Computed values

compound	space group	method	orientationally averaged effective hole mass (harmonic average) [m₀]
orthorhombic Al₂GaP₂N	Imm2	TASK	0.384
KRbCdFCl3	Imm2	OFR2	1.039